GGA-PBEsol gives rhombohedral Co-Au-Ag-In compound CoAu2AgIn2 (R3m) (constrained to the PdAu2AgIn2 lattice) an electronic DOS in a window of about ±0.2 eV centered on the Fermi energy of 0.798 states/eV per atom, a near-EF spin polarization of -53.36 % and a largest on-site spin moment of 1.672 Bohr magnetons.
GGA-PBEsol gives Si6Sn5 (C2/c) a mass density of 5.394 g/cm³, an average nearest-neighbor distance of 2.585 Å, a lattice constant a of 9.034 Å, a unit cell dimension b of 8.689 Å, a cell length c of 12.08 Å and an interaxial angle β in the conventional cell of 98.36 °.
GAM predicts that trigonal Al4Ga2AsP5 (P3m1) has a calculated bandgap of 1.8 eV.
GGA-PBEsol gives tetragonal Ga2In2PSb3 (P-4m2) (constrained to the In2Al2PSb3 lattice) a stiffness matrix element C44 of 34.60 GPa, an isotropic Poisson ratio (VRH) of 0.267, a vL (polycrystal) of 3.988 km/s, a vt (polycrystal) of 2.249 km/s and a Debye temperature from elastic wave velocities of 241.0 K.
GGA-PBEsol gives wurtzite MgSe (-2.25% strain applied along the [1-100] axis) a strain energy of 1.667 meV atom⁻¹ and a uniaxial tensile stress (negative in compression) of -0.882 GPa.
GGA-PBEsol predicts that rhombohedral Pb5S3SeTe (R3m) (remark: doubtful: the gap is so narrow that the bands may be inverted) has a conduction-band effective mass of 0.12 m_0.
r²SCAN predicts that trigonal ZnMg2S2Te (P3m1) has a formation energy of -1.1 eV/atom.
N12 gives Nb5W4Mo (P4/mmm) an electronic DOS in a window of about ±0.2 eV centered on the Fermi energy of 0.673 states/eV per atom.
GGA-PBEsol predicts that rhombohedral Pb5SSe2Te2 (R-3m) (R-3m chemical order, 29% hetero-pairs) has an atomic volume of 30 Å³ per atom.
r²SCAN gives trigonal Ni-Ag-Pd-In compound NiAgPd2In2 (P3m1) (+1% isotropic strain within the (11-20) plane) an ε⊥ (normal to the (11-20) plane) of -0.936 %.
r²SCAN gives monoclinic Ir-Al compound Ir7Al3 (C2/m) (+2% biaxial strain parallel to (010), zero out-of-plane strain) an electronic DOS in a window of about ±0.2 eV centered on the Fermi energy of 0.533 states/eV per atom, a strain energy of 21.01 meV atom⁻¹ and a mean in-plane stress (negative in compression) of 11.46 GPa.
GGA-PBEsol gives monoclinic GePtS3Se (Pm) a conduction-band effective mass of 0.54 m_0.
r²SCAN predicts that UNi2In (Fm-3m) (+1.2% biaxial strain in the (001) plane) has an atomic volume of 17 Å³ per atom.
r²SCAN gives BaAl2ZrO6 (P21/c) (at 5 GPa) a lattice constant a of 5.433 Å, a unit cell dimension b of 5.141 Å, a cell length c of 10.46 Å, a mass density of 4.772 g/cm³, an average nearest-neighbor distance of 1.855 Å and a shortest center-to-vertex distance in the Zr coordination polyhedron of 1.996 Å.
rVV10 gives triclinic C8H12S4 (P-1) (at 0.5 GPa) a conduction-band effective mass of 2.46 m_0.
GGA-PBEsol predicts that Gd3In3Si (Imm2) (remark: doubtful: the average over energy may be far from the value at the Fermi level itself, and can even change the other way) has an electronic DOS in a window of about ±0.2 eV centered on the Fermi energy of 0.720 states/eV per atom.
rev-vdW-DF2 gives rhombohedral MnGeTe3 (R-3) (opposite spins on successive (0001) layers) a mass density of 6.223 g/cm³ and an average nearest-neighbor distance of 2.633 Å.
optB88-vdW+SOC predicts that cubic Pb2FeBiO6 (lead iron bismuth oxide) (Fm-3m) has a net magnetic moment μ of 0.4 Bohr magnetons per atom.
HSE gives monoclinic Fe-Ni compound Fe7Ni (P2/m) an electronic DOS in a window of about ±0.2 eV centered on the Fermi energy of 0.311 states/eV per atom, a near-EF spin polarization of -38.22 % and a largest on-site spin moment of 3.003 Bohr magnetons.
GGA-PBEsol gives trigonal Sr-Sc-Ni-Ga compound SrScNi2Ga2 (P-3m1) an electronic DOS in a window of about ±0.2 eV centered on the Fermi energy of 0.830 states/eV per atom, a Hill-averaged shear modulus GH of 25.66 GPa, a VRH-averaged elastic modulus E of 68.88 GPa, a stiffness matrix element C11 of 130.6 GPa, a stiffness matrix element C12 of 67.80 GPa and a stiffness matrix element C13 of 43.60 GPa.
MACE-MPA-0 (machine-learned potential) predicts that tetragonal Co-Pt-Pd compound Co6PtPd (P4/mmm) (+2.4% strain applied along the [110] axis) has an atomic volume of 12 Å³ per atom.
r²SCAN predicts that hexagonal Pt-Ag compound Pt5Ag (P-62m) has a formation energy of 0.1 eV/atom.
vdW-DF2 predicts that rhombohedral LaFCl2 (R3m) has a hole conductivity effective mass (directional harmonic mean) of 1.169 m_0.
r²SCAN+D3(BJ)-ATM predicts that monoclinic BaCaV2O7 (barium calcium vanadium oxide) (C2) has an atomic volume of 16 Å³ per atom.
rVV10 gives C12H4N4S3 (Pna21) (at 1.5 GPa) a lowest q = 0 optical phonon frequency ν_opt (minus sign if imaginary) of 26.82 1/cm.
HSE predicts that tetragonal Ni-Co-Ag compound NiCo6Ag (P4/mmm) (at 6 GPa) (remark: doubtful: the cell isn't fully relaxed) has a net magnetic moment μ of 1.6 Bohr magnetons per atom.
TPSSh gives triclinic Co8P8Te5Se3 (P1) (-3% isotropic strain within the (001) plane) a calculated lowest direct band-gap energy E_dir of 1.195 eV.
GGA-PBEsol predicts that tetragonal Ba2TaO4 (barium tantalum oxide) (I4/mmm) has a bulk modulus B of 126 GPa.
optB88-vdW predicts that hexagonal La-Pd-Cu-Zn compound La4PdCuZn2 (P-6m2) has an electronic DOS in a window of about ±0.2 eV centered on the Fermi energy of 1.173 states/eV per atom.
GGA-PBEsol gives tetragonal URh2Si2 (uranium rhodium silicide) (I4/mmm) a formation energy of -0.8 eV/atom.
PBEsol+U predicts that rhombohedral BiGa2FeO6 (bismuth gallium iron oxide) (R3) (remark: not the ground state) has a calculated bandgap of 1.4 eV.
B3LYP predicts that stannite Cu2ZnSiTe4 (I-42m) (+1.5% biaxial strain in the (110) plane) has a calculated lowest direct band-gap energy E_dir of 1.309 eV. When unstrained Cu2ZnSiTe4 (tetragonal, I-42m) is measured, the band gap is 1.47 eV.